{"formula": "Ga₃P₂As", "sg": "No. 156", "case": "neutral As on the P site (AsP) (site 1 of 2), 24-atom cell, from the pure elements", "xc": "PET-OMat-S (machine-learned potential)", "E_form [eV]": 0.20}
{"formula": "diamond cubic Si", "sg": "Fd-3m", "case": "neutral Cu interstitial, 32-atom cell, from the pure elements", "xc": "PBEsol", "E_form [eV]": 1.31}
{"formula": "SnSTe", "sg": "No. 156", "case": "neutral H interstitial (Hᵢ), 24-atom cell, from the pure elements", "xc": "MACE-MPA-0 (machine-learned potential)", "remark": "doubtful: it includes the strain energy of another functional's geometry", "E_form [eV]": 0.44}
{"formula": "B20 RhGe", "sg": "P213", "case": "neutral Ge-on-Rh antisite, 32-atom cell, Rh-rich", "xc": "PBEsol", "E_form [eV]": 4.19}
{"formula": "GdInN₂", "sg": "No. 166", "case": "neutral In vacancy (VIn), 28-atom cell, from the pure elements", "xc": "SevenNet-l3i5 (machine-learned potential)", "E_form [eV]": 2.88}
{"formula": "TiPdGe", "sg": "P31m", "case": "neutral Ge vacancy (next to 6 Pd and 3 Ti), 27-atom cell, from the pure elements", "xc": "PBEsol", "E_form [eV]": 1.55}
{"formula": "ordered In₀.₆Ga₀.₄P₀.₂As₀.₈", "sg": "No. 8", "case": "neutral As vacancy (VAs) (site 2 of 4), 30-atom cell, from the pure elements", "xc": "MACE-MPA-0 (machine-learned potential)", "E_form [eV]": 2.62}
{"formula": "In₃P₂As", "sg": "No. 119", "case": "neutral As vacancy (VAs), 30-atom cell, from the pure elements", "xc": "SevenNet-0 (machine-learned potential)", "E_form [eV]": 1.64}
{"formula": "Cu₃Pt", "sg": "No. 221", "case": "neutral Pt vacancy (VPt), 32-atom cell, Cu-rich", "xc": "SevenNet-0 (machine-learned potential)", "E_form [eV]": 0.87}
{"formula": "Co₃Au", "sg": "No. 221", "case": "neutral Au on the Co site (AuCo), 32-atom cell, Co-rich", "xc": "PBEsol", "E_form [eV]": -0.21}
{"formula": "LaNiSi", "sg": "No. 109", "case": "neutral native La interstitial (Laᵢ), 30-atom cell, from the pure elements", "xc": "PBE", "E_form [eV]": 2.55}
{"formula": "Zr₂Ta₅C₇", "sg": "No. 2", "case": "neutral Zr on the Ta site (ZrTa) (site 3 of 3), 28-atom cell, from the pure elements", "xc": "revPBE", "remark": "doubtful: it includes the strain energy of another functional's geometry", "E_form [eV]": -0.35}
{"formula": "Na₂SeO₄", "sg": "No. 70", "case": "neutral Na on the Se site (NaSe), 28-atom cell, from the pure elements", "xc": "LDA", "remark": "doubtful: it includes the strain energy of another functional's geometry", "E_form [eV]": 10.39}
{"formula": "TaSTe", "sg": "No. 119", "case": "neutral Ta vacancy (VTa), 24-atom cell, from the pure elements", "xc": "r2SCAN", "E_form [eV]": 2.07}
{"formula": "ordered Sn₀.₁₂₅Si₀.₈₇₅C", "sg": "No. 6", "case": "neutral Si vacancy (VSi) (site 4 of 7), 32-atom cell, from the pure elements", "xc": "PBE+D3(BJ)", "remark": "doubtful: it includes the strain energy of another functional's geometry", "E_form [eV]": 7.04}
{"formula": "MgYAg", "sg": "No. 157", "case": "neutral Mg vacancy (VMg), 27-atom cell, from the pure elements", "xc": "r2SCAN+D3(BJ)-ATM", "remark": "doubtful: it includes the strain energy of another functional's geometry", "E_form [eV]": 1.64}
{"formula": "Li₂CuO₂", "sg": "No. 71", "case": "neutral O vacancy (VO), 25-atom cell, from the pure elements", "xc": "rSCAN", "remark": "doubtful: it includes the strain energy of another functional's geometry", "E_form [eV]": 2.52}
{"formula": "4H-Ag", "sg": "P63/mmc", "case": "neutral Ag vacancy (site 1 of 2), 36-atom cell, from the pure elements", "xc": "PBEsol", "remark": "doubtful", "E_form [eV]": 1.03}
{"formula": "ordered In₀.₅Al₀.₅As₀.₂₅Sb₀.₇₅", "sg": "No. 6", "case": "neutral Al on the In site (AlIn) (site 4 of 4), 32-atom cell, from the pure elements", "xc": "r2SCAN+rVV10+SOC", "remark": "doubtful: it includes the strain energy of another functional's geometry", "E_form [eV]": -0.15}
{"formula": "NiCuAl", "sg": "No. 156", "case": "neutral Ni vacancy (VNi), 27-atom cell, from the pure elements", "xc": "RPBE", "remark": "doubtful: it includes the strain energy of another functional's geometry", "E_form [eV]": 1.50}
{"formula": "ordered Sc₀.₇₅Al₀.₂₅N", "sg": "No. 166", "case": "neutral N vacancy (VN) (next to 6 Sc), 32-atom cell, from the pure elements", "xc": "PBEsol", "E_form [eV]": 3.84}
{"formula": "Mg2Mn2N", "sg": "P4/mmm", "case": "neutral Mn vacancy (10-fold site), 30-atom cell, from the pure elements", "xc": "PBE", "remark": "not the ground state", "E_form [eV]": 1.47}
{"formula": "In₂GaP₃", "sg": "No. 156", "case": "neutral In vacancy (VIn) (site 1 of 2), 24-atom cell, from the pure elements", "xc": "r2SCAN+D3(BJ)-ATM", "remark": "doubtful: it includes the strain energy of another functional's geometry", "E_form [eV]": 4.46}
{"formula": "ordered Si₀.₅Ge₀.₂₅Sn₀.₂₅", "sg": "No. 115", "case": "neutral Sn vacancy (VSn), 32-atom cell, from the pure elements", "xc": "PBE", "E_form [eV]": 2.69}
{"formula": "GeSSe", "case": "neutral Ge vacancy (VGe) in a sheet, 48-atom cell, from the pure elements", "xc": "PET-MAD-S 1.6 (machine-learned potential)", "E_form [eV]": 2.39}
{"formula": "ordered Hf₀.₅Ti₀.₅O₂", "sg": "No. 7", "case": "neutral Ti vacancy (VTi), 24-atom cell, from the pure elements", "xc": "r2SCAN", "remark": "doubtful: it includes the strain energy of another functional's geometry", "E_form [eV]": 16.18}
{"formula": "Ga₂NAs", "sg": "No. 160", "case": "neutral O interstitial (Oᵢ), 28-atom cell, from the pure elements", "xc": "PBE", "E_form [eV]": -2.55}
{"formula": "trigonal Li₂ZrF₆", "case": "neutral Li vacancy (VLi), 27-atom cell, from the pure elements", "xc": "TPSS", "remark": "doubtful: it includes the strain energy of another functional's geometry", "E_form [eV]": 7.47}
{"formula": "Ti₄IrNi₃Si₄", "sg": "No. 6", "case": "neutral Ir on the Ni site (IrNi) (site 3 of 3), 24-atom cell, from the pure elements", "xc": "LDA", "remark": "doubtful: it includes the strain energy of another functional's geometry", "E_form [eV]": -0.42}
{"formula": "ZrNi₄Zn", "sg": "No. 216", "case": "neutral Ni on the Zr site (NiZr), 24-atom cell, from the pure elements", "xc": "MACE-MPA-0 (machine-learned potential)", "E_form [eV]": 3.09}
{"formula": "TaSi3C4", "sg": "P3m1", "case": "neutral Ta vacancy, 32-atom cell, from the pure elements", "xc": "MS2", "remark": "doubtful: it includes the strain energy of another functional's geometry", "E_form [eV]": 3.44}
{"formula": "B4SbP3", "sg": "P-43m", "case": "neutral B vacancy, 32-atom cell, from the pure elements", "xc": "PBE+D3", "remark": "doubtful: it includes the strain energy of another functional's geometry", "E_form [eV]": 1.70}